Simulation summary

Calculations on triclinic GaInS₃TeZn [P1] with r²SCAN and r²SCAN+rVV10 yield a highest longitudinal-optic (LO) polar mode frequency of 365 cm^-1.

With r2SCAN meta-GGA, we obtain for GeO2 [Ima2] a highest longitudinal-optic (LO) polar mode frequency of 1014 cm^-1.

With r²SCAN+U and HSE06, we obtain for monoclinic Ag₃FeO₈V₂ [C2/c] a highest longitudinal-optic (LO) polar mode frequency of 913 cm^-1.

With r²SCAN and r²SCAN+rVV10, we obtain for monoclinic tantalum tetrachloride [C2/m] a highest longitudinal-optic (LO) polar mode frequency of 409 cm^-1.

With r2SCAN meta-GGA, we obtain for rutile-type magnesium hydride a highest longitudinal-optic (LO) polar mode frequency of 1427 cm^-1.

With r²SCAN and r²SCAN+rVV10, we obtain for monoclinic SbSi [C2/m] a highest longitudinal-optic (LO) polar mode frequency of 476 cm^-1.

Calculations on monoclinic BaO₆PdSe₂ [C2/c] with r2SCAN meta-GGA yield a highest longitudinal-optic (LO) polar mode frequency of 844 cm^-1.

Calculations on clinopyroxene MgGeO3 [C2/c] with r2SCAN meta-GGA yield a highest longitudinal-optic (LO) polar mode frequency of 900 cm^-1.